DFT results

Q: What does transition-state theory on rev-vdW-DF2//r2SCAN+rVV10 (no better than guessing on published processes) give for the initial uptake of bis(ethylcyclopentadienyl)ruthenium after the inhibitor acetic acid (100 Pa; a layer with a one-molecule gap in each cell wherever it stays, which leaves SiOCH with none) on wurtzite CoO(0001) with 5.7 bridging OH per nm² (a model of cobalt's native oxide) versus methylated amorphous SiO2 (a model of SiOCH), with 2.8 Si-CH3 and 1.4 OH per nm² (P_prec = 10 Pa) (remark: this method missed its lab check on sticking probabilities; first steps on ideal surfaces, not a film's selectivity; one patch of a glass that a learned potential made; the slab may have a lower form; this approach missed its lab check on selectivity; this method nearly closes the oxide's gap; uptake on SiOCH may be too high; uptake on oxidised Co may be too low)?
A: The log10 of the uptake rate on oxidised Co over that on SiOCH (250 °C) is -2.1 and the log10 of the uptake rate on oxidised Co over that on SiOCH (350 °C) is -1.8.